Simulation summary

Q: What does r2SCAN give for Ba₆Zn₆Ge₆O₂₅ (P1, #1)?
A: The net moment is 0.00 μB per atom.

Q: What does r2SCAN give for Ti₉N₇ (C2/m, #12)?
A: The net moment is 0.00 μB per atom.

Q: What does r2SCAN+rVV10 give for Cr₃Al₇Te₁₄ (R3̄, #148) (remark: the magnetic order is undecided)?
A: The net moment is 0.46 μB per atom.

Task: estimate the r2SCAN+rVV10 result for SrHfB₂O₆ (R3̄, #148).
Answer: net moment 0.00 μB per atom

Task: estimate the r2SCAN result for Rh₄Ga₄Cu₆YLaO₂₄ (Fd3̄, #203).
Answer: net moment 0.00 μB per atom

Task: estimate the r2SCAN result for YIrGe (Pnma).
Answer: net moment 0.00 μB per atom

Q: What does r2SCAN give for Re₅GeB₂ (I4/mcm, #140)?
A: The net moment is 0.00 μB per atom.

Task: estimate the r2SCAN result for PaCaSb₂ (I4₁/amd, #141).
Answer: net moment 0.25 μB per atom

Q: What does r2SCAN give for CoMn₂ (I4/mmm, #139)?
A: The net moment is 0.00 μB per atom.

Q: What does r2SCAN give for Rh2O3(II)-type In₂O₃?
A: The net moment is 0.00 μB per atom.

Task: estimate the r2SCAN result for Zn₅B₁₂N₂ (R3̄m, #166).
Answer: net moment 0.00 μB per atom

Task: estimate the r2SCAN result for CoFe₂NbTiSi (Cmc2₁, #36).
Answer: net moment 0.00 μB per atom